r2SCAN meta-GGA gives Sn on Si's site near the interface of SiO2 on Si0.75Ge0.25(001) strained to Si (1.1 Å into the amorphous SiO2 from interface 1, at a site bonded to 4 O) (remark: one site in one model; a metastable level in HSE06; the same calculation in HSE06 missed its lab check) an E(-1/-2) − EV, with EV of Si0.75Ge0.25 of 0.34 eV.
RPBE//r2SCAN+rVV10 predicts that the reaction H2(g) + CH3* → H* + CH4(g) (exchange with a surface group; the molecule's H atom bonds to the surface group's C atom, and the rest of the molecule stays on the surface) at a surface Ga atom on otherwise bare GaP(110) surface (an adjacent phosphorus terminated by hydrogen, lateral cell area 1.25 nm²) (remark: not checked against measurements) has an energy of the transition state with respect to the infinitely separated reactants of 1.49 eV and an activation barrier for the reverse reaction, starting from the adsorbed products of 1.56 eV.
r2SCAN+rVV10 predicts that the reaction Si-O + CH3OH → Si-OCH3 + H-O of one molecule with one Si-O bond in Zn2SiO4 (amorphous) (1.58 Å Si–O bond, the one site taken for a low TS, attacked Si neighbours 4 O, leaving O neighbours 1 Si and 1 Zn, 136° to the bond, IS with the molecule adjacent) (remark: a learned potential made the glass; other bonds change too) has a q_Bader(attacked Si) of 3.22 e, a Bader charge of the leaving oxygen of -1.51 e, a Bader charge q of the O from the incoming molecule of -1.20 e and a Bader charge of the transferred hydrogen of 0.65 e.
DLPNO-CCSD(T)/CBS//B3LYP-D4 plus ωB97M-V/SMD solvation predicts that the aqueous cleavage of the Si-Si bond of SiF3-SiH2CH3 (a cluster model of carbon-doped silicon) by F⁻ (explicit solvation by 3 further H2O, 1 mol dm⁻³ etchant, by an associative mechanism) (remark: this method missed its lab check) has a maximum Gibbs energy rise from the reactants or any minimum to a later transition state at 25 °C of 108.3 kJ mol⁻¹ and a log10 of the Eyring rate constant per bond (s⁻¹) at 25 °C and 1 M etchant of -6.2.
r2SCAN+rVV10 gives the etch step HCl(g) → Cl (on 1 Zr) + H (on 1 O), with the surface's Zr-F, Zr-F and Zr-F formed, and F-Zr, Zr-F and Zr-F parted (HCl splitting its H-Cl bond, starting over Zr and O) on fluorinated monoclinic ZrO2(-111), with 18.0 F per nm² (1.33 nm² cell) (remark: the saddle covers only a later part of the step; the surface is metastable, as it has a lower form) a scissile Cl–H bond length in the transition structure of 1.59 angstrom and a lower limit for the imaginary reaction-coordinate frequency of the activated complex of 531 cm-1.
r2SCAN+rVV10 predicts that the reaction I* + H* → HI(g) (recombinative desorption) at two top atoms that face each other across a trough (Ge-I and Sn-H) on H/Ge(110) surface, H-covered everywhere but the reaction site (surface supercell of 1.36 nm²) has a ZPE correction to the reaction energy, with separated products as the final state of -0.07 eV.
harmonic transition-state theory on rev-vdW-DF2 predicts that the reaction SiH3N(CH3)2* → N(CH3)2* + SiH3* on Si-terminated TaSi2(10-12) precovered with 7.9 Cl per nm² (1.53 nm² cell) (remark: this method missed its lab check on clean surfaces' barriers; the surface itself rearranges; the layer rearranges into a higher form than its reference, and a lower one may exist; an adsorbed state may be short-lived; it may split as it lands; the layer has a lower arrangement that the search missed; may include a further rebuilding of the surface; may be too fast, as any rise to the separated fragments isn't counted) has a log10 k_fwd (s⁻¹) at 200 °C of 7.3, a log10 k_fwd (s⁻¹) at 300 °C of 8.4 and a log10 k_fwd (s⁻¹) at 400 °C of 9.2.
r2SCAN meta-GGA predicts that an H atom (of a hydroxyl; nearest O at 0.973 and 1.93 Å; its O has In at 2.26 Å (which has 6 O), In at 2.37 Å (6 O), In at 2.39 Å (5 O)) at interstitial H (charge -1; as a hydroxyl; nearest metals Zn at 2.6 Å, In at 2.7 Å, Ga at 2.8 Å, In at 2.9 Å and In at 2.9 Å) in amorphous In-Ga-Zn oxide (In:Ga:Zn = 5:1:6) (remark: such values missed their lab check, which had only other elements; a learned potential made the glass; it may ionize in a larger cell; metals trap two of the electrons, and in HSE06 such forms are almost never as stable as charge +1) has a ²H quadrupolar coupling constant (C_Q) of 0.272 MHz and an electric field gradient asymmetry parameter of 0.01.
LAK ΔSCF on r2SCAN geometries gives an O atom (neighbours Zn at 1.89 Å (which has 4 O), In at 2.12 Å (5 O), Zn at 2.13 Å (5 O), In at 2.32 Å (6 O)) in amorphous In-Zn oxide (In:Zn = 2:1) (defect-free, quenched sample 7) (remark: not checked against measurements; a learned potential made the glass) an O 1s XPS binding energy shift vs. the mean over O atoms in the defect-free film of 0.34 eV.
rev-vdW-DF2 gives an ordered monolayer of the thiol C8H18S (R-SH → RS* + ½ H2, R = octyl) on unmodified aluminum (111) (4.84 molecules per square nanometre, with 1 in the computational cell) (remark: this kind of calculation missed its lab check) a film thickness from the topmost atom of the uncoated substrate to the topmost atom of the monolayer, ignoring hydrogen of 10.8 angstrom.
HSE06 hybrid DFT predicts that the O_N-v_B complex in cubic BN (charge 0, spin 1, about C3v symmetry, nucleus: B with 4 N at 1.56 Å, 2.89 Å from the atom with the most spin, mean of 3 alike) has a nuclear quadrupole coupling constant of ¹¹B of -0.04 MHz, a ∫(ρ↑ − ρ↓) dV over the atom's Voronoi cell of -0.002 electrons and a spin-up minus spin-down p occupation in the atom's PAW sphere of -0.001 electrons.
TASK on r2SCAN+rVV10 geometries gives a wurtzite-phase Al0.67Sc0.33N(0001) layer between two platinum (111) contacts held at the same potential (8 cation planes thick, ordered alloy with zigzag chains of the rarer cation, fcc Pt strained to fit the film, abrupt single-domain model, with Ru in place of the metal of the electrode's first plane at its top interface) (remark: not checked against measurements; an electrode reconstructed) a change in mean electron barrier of both interfaces on polarization reversal (Pup − P_down) of -0.09 eV.
r2SCAN+rVV10 predicts that initially bare Si(100), with buckled dimers (p(2×2)), after adsorbing 13.5 S per nm² (1.18 nm² cell) (remark: a rebuilt layer, which a real surface needn't reach; this method missed its lab check on level shifts) has a vacuum-referenced VBM of the slab's upper half of -5.74 eV and a LUMO energy of the top half of the slab with respect to the vacuum level of -4.43 eV.
r2SCAN meta-GGA predicts that a suspended (110)-oriented film, 1.89 nm in thickness, of orthorhombic HfSi2 (space group Cmcm) (32 atomic layers, symmetric Si termination, as-cut d12 = 0.38 Å to the subsurface Si layer) (remark: this method missed its lab check on elements' work functions) has a work function Φ of 4.93 eV.
DFT (PBEsol) gives Mo substituting for Cu at the coincidence interface of Al-terminated θ-CuAl2(001) with O-terminated α-quartz SiO2(0001) (one solute atom per 1.08 nm², matched at 3:5 surface cells, rotated by 15°, SiO2 strained by 3.5% and -0.4%) (remark: the same calculation in r2SCAN missed its lab check; an idealized interface, with no sites tried inside the SiO2; the partner has distorted; the conductor would break within itself first; the fracture surfaces are metastable; the bare oxygen-rich face may have a lower form) a free-surface minus interface segregation energy per solute atom (Rice-Wang, negative = embrittling), with the solute on the CuAl2 fracture surface of 0.71 eV.
PBE0-D3(BJ)//ωB97X-D3(BJ) gives the ligand-exchange pathway from WBr5 + SiCl4 to WBr4Cl + SiBrCl3 in the gas phase (remark: not checked against measurements; strong spin-orbit coupling is left out) a Δ‡H at 298 K (doublet PES, referenced to separated reactants) of 77.2 kJ mol⁻¹.
DFT (PBEsol) gives the band of the Si-O stretch of O bonded to Si and Y (the lower in wavenumber of 2 such; one mode per cell) at the reacting site after the step Y-O-H* + HfCl4 → Y-O-HfCl3* + HCl (earlier: YCp3 binds at O-H and loses Cp as CpH, then H2O replaces the grafted group's Cp with OH, releasing CpH (twice)) on (101)-oriented alpha-cristobalite SiO2 with 4.9 Q3 Si-OH surface sites per nm² (simulation cell of 1.6 nm²) (remark: such values missed their lab check in r2SCAN+rVV10; another conformer than in r2SCAN+rVV10; one OH had gained or lost an atom beforehand, which the equation doesn't show; the product may have lower forms) a harmonic frequency of 1002 cm-1.
rev-vdW-DF2 gives the band of the antisymmetric Co-C stretch of CH bonded to two C and Co (one mode per cell) at the reacting site after the step CoCp(CO)2 → Co(C5H5)(CO)* + CO* on Mo(110) (clean) (simulation cell of 1.1 nm²) (remark: such values missed their lab check in r2SCAN+rVV10; the product may have lower forms) a harmonic frequency of 349 cm-1.
r2SCAN meta-GGA gives Ca on Ga's site next to F on N's site in wurtzite GaN (space group P63mc) (charge -1) (remark: such values missed their lab check, which had only other elements) a Ga 2p XPS binding energy shift from the pristine host (initial-state approximation, one atom 2.2 Å away from the defect center) of -0.03 eV, an initial-state Ga 2p core-level binding-energy shift relative to the perfect crystal (single atom 2.5 Å from the defect center, lower value of the 2 inequivalent sites at that distance) of -0.55 eV, an initial-state Ga 2p core-level binding energy shift relative to the pristine crystal for an atom 2.5 Å from the defect center (higher value of 2 inequivalent site types at that distance) of 0.21 eV, a Ga 2p XPS binding energy shift from the pristine host (initial-state approximation, one atom 3.1 Å away from the defect center) of -0.47 eV, a Ga 2p XPS binding energy shift from the pristine host (initial-state approximation, one atom 3.2 Å away from the defect center) of -0.51 eV and a Ga 2p XPS binding energy shift from the pristine host (initial-state approximation, one atom 3.4 Å away from the defect center) of -0.52 eV.
DFT (PBEsol) gives the Ruddlesden-Popper phase Sr5Ti4O13 with 2 Zr substituted for Ti in a cell of 2 formula units (lowest arrangement found, stress-free, space group Cc, the ideal Ruddlesden-Popper cell's axes a ≤ b, single domain at 0 K and fixed strain) (remark: the same calculation in r2SCAN+rVV10 missed its lab check; the cell is polar, so this may be a frozen ferroelectric's response) an average total (electronic + ionic) dielectric constant of 77.2, a static relative permittivity along the a axis of 98.0, a static dielectric constant along b of 98.0 and a static permittivity εc of 35.7.
r2SCAN on HSE06 geometries gives the C_O-Sc_Hf complex in HfZrO4 (space group Pc) (polar orthorhombic phase, Hf and Zr in alternate (001) planes, charge +2, spin 1/2, on the O site with 1 Hf and 2 Zr at a mean 2.11 Å, about C1 symmetry, nucleus: C with 2 O at 1.36 to 1.41 Å, 1 Zr at 2.22 Å, 1 Sc at 2.26 Å and 1 Hf at 2.66 Å, part of the defect and with the most spin) a ∫(ρ↑ − ρ↓) dV over the atom's Voronoi cell of 0.532 electrons.
r2SCAN meta-GGA predicts that cation-deficient rocksalt Zn0.67Mg0.33O with 12.5% Y and 6.25% compensating vacancies on the cation sublattice (σ = 0, single SQS configuration, Zn23Mg16Y6O48) (remark: the same calculation in r2SCAN+rVV10 missed its lab check) has a total energy relative to the wurtzite structure of -24.1 meV per formula unit.
harmonic transition-state theory on optB88-vdW//rev-vdW-DF2 gives the elementary step H2O* + O* → 2OH* on Ti5Si3(0001) with mixed Si/Ti termination (remark: the same calculation in rev-vdW-DF2 missed its lab check on barriers; the program warned about an electronic state; the barrier may be too low, as DFT didn't follow the whole path) a base-10 logarithm of the per-site reverse rate constant in s⁻¹ at 300 °C and unit coverages of 2.8.
harmonic transition-state theory on rev-vdW-DF2 predicts that SiHCl3* dissociation into SiCl3* and H* on Si-terminated NbSi2(10-12) with 6.5 preadsorbed Br atoms per nm² (A = 1.53 nm²) (remark: this method missed its lab check on clean surfaces' barriers; the surface itself rearranges; the barrier may be too high, as the path starts above the reactants' lowest state; the layer rearranges into a higher form than its reference, and a lower one may exist; may be too fast, as any rise to the separated fragments isn't counted) has a log10 k_fwd (s⁻¹) at 200 °C of -1.9, a log10 k_fwd (s⁻¹) at 300 °C of 0.5 and a log10 k_fwd (s⁻¹) at 400 °C of 2.1.